Computed values

interstitial Ni in amorphous La2Hf2O7, q = +3, average of the lowest-energy sites of the cells | r2SCAN (remark: a learned potential made the glass) | q_Bader(Ni) 1.40 e | net spin moment 3 Bohr magnetons
niobium(III) nitride in P-6m2, no. 187, Ni interstitial | r2SCAN | Ni Bader charge -0.24 e | μ(Ni) 0.25 Bohr magnetons | trace of the relaxation volume tensor 13.5 Å3 | nearest Ni–N separation 1.85 Å | nearest Ni–Nb separation 2.35 Å
an extra Ni atom in amorphous Si4O5N2, charge +1, mean over cells | r2SCAN (remark: a learned potential made the glass) | Bader charge on the nickel (Ni) atom at the migration transition state 0.77 e | transition-state total magnetic moment for migration 1 Bohr magnetons | distance from Ni to its nearest atom at the transition state of migration 2.04 Å | E_strain of the glass (transition state of migration) 0.67 eV
extra nickel atom in H-free silicon oxycarbide glass containing 9% C, charge state +1, averaged over cells | r2SCAN (remark: the glass is a bond-switching model) | Q_Bader(Ni) at the initial minimum of the migration path 0.77 e | total magnetic moment in the initial state of migration 1 Bohr magnetons | dNN(Ni) in the initial state of migration 1.93 Å | E_strain(IS) of the amorphous host, migration 0.78 eV
interstitial Ni in amorphous Y2O3, q = +1, average of the lowest-energy sites of the cells | r2SCAN (remark: a learned potential made the glass) | q_Bader(Ni) 0.56 e | net spin moment 1 Bohr magnetons
interstitial Ni in amorphous La2Si2O7, charge state 0, averaged over cells | r2SCAN (remark: a learned potential made the glass) | Bader charge on the nickel (Ni) atom at the migration transition state 0.35 e | transition-state total magnetic moment for migration 0.0 Bohr magnetons | distance from Ni to its nearest atom at the transition state of migration 1.92 Å | E_strain of the glass (transition state of migration) 1.32 eV
iridium monosilicide in Pnma, no. 62, vacancy-mediated migration of Ni, replacing iridium, paired with an iridium vacancy, b the shortest and c the longest axis | r2SCAN | Bader charge on Ni in the most stable configuration -0.18 e | m_Ni, lowest-energy state 0 Bohr magnetons | relaxation volume Ω_rel of the lowest-energy state -7.5 Å3 | shortest Ni-Si distance in the lowest-energy state 2.34 Å | shortest Ni-Ir distance in the lowest-energy state 2.74 Å
α-cristobalite SiO2(101) with 4.9 single silanols per nm², Ni atom (in C5H5Ni; bonded to 5 C, and to O of the surface) of the adsorbed product of the step O-H* + NiCp2 → O-Ni(C5H5)* + CpH, coverage 0.61 per nm² | r2SCAN on r2SCAN+rVV10 geometries (remark: the product may have lower forms) | Bader charge on Ni in the ground state 0.89 e | local spin moment ms(Ni) in the ground state 1.34 Bohr magnetons
interstitial Ni in amorphous La2O3, q = 0, average of the lowest-energy sites of the cells | r2SCAN (remark: a learned potential made the glass; charge or spin leaves the guest in some cells) | q_Bader(Ni) 0.06 e | net spin moment 0.7 Bohr magnetons
bare Ni(111), surface Ni atom (bonded to H and 9 Ni, and to N of the adsorbate; 0.2 Å above the adsorbate-free surface's top heavy atom) beside the adsorbed product of the step N2H4 → NHNH2* + H* (N2H4 dissociates at a bond to H), coverage 1.20 per nm² | r2SCAN on r2SCAN+rVV10 geometries (remark: the product may have lower forms) | Bader charge on Ni in the ground state 0.23 e | Bader charge on Ni in the core-hole state, including the charge of the hole 0.34 e | local spin moment ms(Ni) in the ground state 0.66 Bohr magnetons | spin magnetic moment localised on the nickel site with the core-level vacancy present -0.01 Bohr magnetons
bare NiAl(110) surface, surface Ni atom (bonded to 6 Al and 4 Ni, and to W of the adsorbate; 0.2 Å below the adsorbate-free surface's top heavy atom) beside intact adsorbed WOCl4, adsorbed at a surface density of 1.08 × 10¹⁴ per cm² | r2SCAN on r2SCAN+rVV10 geometries (remark: partly dissociated, with a bond stretched by over 18%) | Bader charge on Ni in the ground state -1.93 e | Bader charge on Ni in the core-hole state, including the charge of the hole -1.21 e
an extra Ni atom in densified amorphous SiO2, charge -1, mean over cells' lowest sites | r2SCAN (remark: the glass is a bond-switching model) | q_Bader(Ni) 0.26 e | net spin moment 1 Bohr magnetons